First-principles data

Hf2ZrO6 [Pmn21]
functional: HSE06
calculated direct gap E$_{g}$^dir: 5.49 eV

Ba1 N4 P2 [P6$_{3}$22, No. 182]
functional: PBE
calculated direct gap E$_{g}$^dir: 3.20 eV

ScUO4 [Ibam]
functional: HSE06
calculated direct gap E$_{g}$^dir: 3.11 eV

Bi1 Ce1 N1 Se2 [P4/nmm, No. 129]
functional: HSE06
calculated direct gap E$_{g}$^dir: 1.01 eV